First-principles data

r2SCAN meta-GGA predicts that FeMnTa2 [Fm-3m] has a volume of 14.2 Å³/atom.

r2SCAN+rVV10 gives C16H14N4O2 [P-1] a volume of 9.3 Å³/atom.